DFT results

PdIn₃ (Cmcm), H interstitial defect (Hᵢ) by r2SCAN => binding energy of one added H atom -0.76 eV, volume that one added H atom takes up 7.8 Å³, change of the cell's net moment with one H atom added 0.00 μB
TaGeAs (Pnma), interstitial H by r2SCAN => binding energy of one added H atom -1.27 eV, volume that one added H atom takes up 6.1 Å³, change of the cell's net moment with one H atom added 0.00 μB
LaCuAl₃ (P4/nmm), H interstitial defect (Hᵢ) by r2SCAN => binding energy of one added H atom 1.06 eV, volume that one added H atom takes up 4.0 Å³, change of the cell's net moment with one H atom added -0.76 μB
Ni₃Zn (Pm3̄m), H interstitial defect (Hᵢ) by r2SCAN => binding energy of one added H atom 0.38 eV, volume that one added H atom takes up 1.8 Å³, change of the cell's net moment with one H atom added -0.41 μB, net moment lost on adding one H atom 0.41 μB
Nd₆Mg₂₃ (Fm3̄m), H interstitial defect (Hᵢ) by r2SCAN (remark: 4f moments left out) => binding energy of one added H atom 0.82 eV, volume that one added H atom takes up 1.1 Å³, change of the cell's net moment with one H atom added 0.79 μB
Ni₄Ga₃Ge₄ (R3̄m), H interstitial defect (Hᵢ) by LDA => binding energy of one added H atom -0.59 eV, volume that one added H atom takes up 3.3 Å³, change of the cell's net moment with one H atom added 0.00 μB
MgAl2SnAs4 (I-4), interstitial H by r2SCAN (remark: may include the filling of a band) => binding energy of one added H atom -1.54 eV
Zr₅PdGe₂ (Cmcm), H interstitial defect (Hᵢ) by r2SCAN => binding energy of one added H atom 0.66 eV, volume that one added H atom takes up -0.6 Å³, change of the cell's net moment with one H atom added 0.00 μB
Lu2NiGe6 (C2/m), interstitial H by BEEF-vdW (remark: in a cell of 18 atoms) => binding energy of one added H atom -0.59 eV, volume that one added H atom takes up 2.1 Å³
InAl₄N₅ (I4̄), H interstitial defect (Hᵢ) by r2SCAN (remark: may include the filling of a band) => binding energy of one added H atom -2.61 eV
Pt₆Si₅ (P2₁/m), H interstitial defect (Hᵢ) by r2SCAN => binding energy of one added H atom -0.63 eV, volume that one added H atom takes up 3.7 Å³, change of the cell's net moment with one H atom added 0.00 μB
Ca₆MgCu₂₂ (Fm3̄m), H interstitial defect (Hᵢ) by r2SCAN (remark: in a cell of 29 atoms) => binding energy of one added H atom 0.97 eV, volume that one added H atom takes up -5.1 Å³
BeGaAlSiN₄ (I4̄), H interstitial defect (Hᵢ) by r2SCAN => binding energy of one added H atom -2.97 eV, volume that one added H atom takes up 6.0 Å³, change of the cell's net moment with one H atom added 1 μB
ZrVZn4 (F-43m), interstitial H by r2SCAN => binding energy of one added H atom -0.19 eV, volume that one added H atom takes up 2.4 Å³, change of the cell's net moment with one H atom added -1.05 μB, net moment lost on adding one H atom 1.05 μB
Mo₃ReSi₈ (C2/m), H interstitial defect (Hᵢ) by r2SCAN => binding energy of one added H atom -1.81 eV, volume that one added H atom takes up 3.6 Å³, change of the cell's net moment with one H atom added 0.00 μB
YCo₄Ga (Cmmm), H interstitial defect (Hᵢ) by r2SCAN => binding energy of one added H atom 0.29 eV, volume that one added H atom takes up 2.7 Å³, change of the cell's net moment with one H atom added 0.09 μB, net moment lost on adding one H atom -0.09 μB
NiZnAs (F4̄3m), H interstitial defect (Hᵢ) by revTPSS (remark: in a cell of 12 atoms) => binding energy of one added H atom -0.92 eV, volume that one added H atom takes up 3.2 Å³
molybdenum disilicide (MoSi₂) (Pnma), H interstitial defect (Hᵢ) by r2SCAN => binding energy of one added H atom -0.83 eV, volume that one added H atom takes up 2.8 Å³, change of the cell's net moment with one H atom added 0.00 μB
VReSi₄ (P2₁/m), H interstitial defect (Hᵢ) by r2SCAN => binding energy of one added H atom -0.82 eV, volume that one added H atom takes up 2.4 Å³, change of the cell's net moment with one H atom added 0.00 μB
face-centered cubic nickel, H interstitial defect (Hᵢ) by r2SCAN => binding energy of one added H atom -0.22 eV, volume that one added H atom takes up 2.1 Å³, change of the cell's net moment with one H atom added -0.63 μB, net moment lost on adding one H atom 0.63 μB
purple gold (AuAl₂), H interstitial defect (Hᵢ) by revTPSS (remark: in a cell of 12 atoms) => binding energy of one added H atom -1.05 eV, volume that one added H atom takes up 3.0 Å³
NiPdAs₄ (P2₁/c), H interstitial defect (Hᵢ) by r²SCAN+rVV10 => binding energy of one added H atom -0.70 eV, volume that one added H atom takes up 6.7 Å³, change of the cell's net moment with one H atom added 0.00 μB
zirconium diphosphide (ZrP₂) (Pnma), H interstitial defect (Hᵢ) by r2SCAN => binding energy of one added H atom -1.18 eV, volume that one added H atom takes up 6.9 Å³, change of the cell's net moment with one H atom added 0.00 μB
beta-Mn-type Mo₃Al₂C, H interstitial defect (Hᵢ) by r2SCAN => binding energy of one added H atom -0.63 eV, volume that one added H atom takes up 3.6 Å³, change of the cell's net moment with one H atom added 0.00 μB